Task: estimate the r²SCAN+rVV10 result for V2MoMn in No. 123.
Answer: density of states within about 0.4 eV of the Fermi level 0.577 states/eV per atom

Q: What does HSE06+D3(BJ) give for Nb2VS6 in Cm?
A: The magnetic moment is 0.3 μB/atom.

Task: estimate the SOGGA result for the (001) surface of ZrNi2Ge3 in I4/mmm (11.9 Å film).
Answer: density of states within about 0.2 eV of the Fermi level 0.645 states/eV per atom

Task: estimate the BEEF-vdW result for Ru2Co3Ni2 in R3m (remark: doubtful: it includes the strain energy of another functional's geometry).
Answer: formation energy 0.2 eV/atom

Q: What does DFT (r2SCAN) give for fluorine at the oxygen position (F_{O}) (5-fold site) in Na2AuCoO4 in No. 38 (1 of 16 replaced) (remark: not the ground state)?
A: The net spin moment of the cell is 9 μB and the largest spin moment on one atom is 2.476 μB.

Task: estimate the HSEsol result for the neutral tantalum vacancy (V_{Ta}) in a sheet of NaTaOCl4 (28-site supercell).
Answer: electron affinity 7.6 eV

Q: What does r²SCAN+rVV10 give for a (11-20) slab of Zr2Pd3NiAl2 in No. 156 (8.4 Å thick film)?
A: The density of states within about 0.2 eV of the Fermi level is 0.617 states/eV per atom.

Task: estimate the DFT (r2SCAN) result for nickel at the silicon position (Ni_{Si}) in ScPd5Si in No. 123 (1 of 4 replaced).
Answer: lattice constant a 3.975 Å, lattice constant c 6.878 Å, mean distance from the doped site to its 8 nearest neighbours 2.478 Å and change in volume per atom 0.439 %

Q: What does hybrid DFT (HSE06) give for a (100) slab of CsHO in No. 62 (4.4 Å thick film)?
A: The surface energy is 0.1 J/m2.

Q: What does hybrid DFT (HSE06) give for Cs2MgCrH6 in P-3m1?
A: The bulk modulus is 20 GPa.

Q: What does MS-B86bl give for K2ThAu2Te4 in No. 12?
A: The electron effective mass is 0.60 m_e.

Q: What does LDA+U give for a (001) slab of InCrO3 in No. 62 (5.2 Å thick film) (remark: not the ground state)?
A: The largest spin moment on one atom is 2.826 μB.

Q: What does PBEsol+D3(BJ)+U+SOC give for CsSmS2 in No. 166?
A: The largest spin moment on one atom is 4.922 μB and the largest orbital moment on one atom, in size is 2.792 μB.

Q: What does DFT (PBEsol) give for a (10-10) slab of ZrNi2Sn in No. 194 (11.0 Å thick film)?
A: The density of states within about 0.2 eV of the Fermi level is 0.793 states/eV per atom.

Q: What does MACE-MPA-0 (machine-learned potential) give for SrCaAuAl in No. 38?
A: The volume is 30 Å³/atom.

Q: What does DFT (PBEsol) give for the (100) surface of Mn2GaGe in I4mm (8.1 Å film) (remark: doubtful)?
A: The mean distance to the nearest neighbour is 2.395 Å, the distance between the film's outermost nuclei is 7.160 Å and the shortest distance between two atoms is 2.299 Å.

Q: What does hybrid DFT (HSE06) give for a (100) slab of Ag3PTe4 in No. 31 (4.3 Å thick film)?
A: The ionization potential is 5.0 eV.

Q: What does DFT (PBEsol) give for cotunnite hafnium oxide?
A: The formation energy is -3.6 eV/atom.
In experiments on HfO2 (monoclinic, P21/c), the formation enthalpy is -1144.7 kJ/mol (298 K).

Task: estimate the PET-OMat-S (machine-learned potential) result for a neutral C vacancy (site 3 of 4) in TaNbC2 in P2/m (24-atom cell, from the pure elements).
Answer: formation energy 0.1 eV

Task: estimate the BEEF-vdW result for silver at the iridium position (Ag_{Ir}) in BaIrNiSi2 in No. 119 (1 of 5 replaced) (remark: doubtful: it includes the strain energy of another functional's geometry).
Answer: substitution energy 2.1 eV

Task: estimate the DFT (PBEsol) result for a (11-20) slab of CsGeSbBr6 in No. 149 (3.6 Å thick film).
Answer: surface energy 0.1 J/m2

Task: estimate the DFT (r2SCAN) result for arsenic at the germanium position (As_{Ge}) in Co6SiGe2 in No. 189 (1 of 6 replaced).
Answer: substitution energy 0.1 eV

Q: What does vdW-DF2 give for zinc at the silicon position (Zn_{Si}) (4-fold site) in Mo2CoNiSi2 in No. 160 (1 of 8 replaced)?
A: The density of states within about 0.4 eV of the Fermi level is 1.156 states/eV per atom.

Task: estimate the DFT (PBEsol) result for neutral antisite indium on the gallium sublattice (In_{Ga}) (site 2 of 3) in In4Ga3AlSb8 in No. 8 (32-atom cell, μi = μi(pure element)) (remark: doubtful: it relaxed to a cell whose proportions differ from the given one's by over 8%).
Answer: formation energy 0.0 eV